Calculated properties

Formula	Symmetry	Theory	Calculated band gap [eV]
Ga3PAs2	P-3m1, no. 164	HSE06	0.00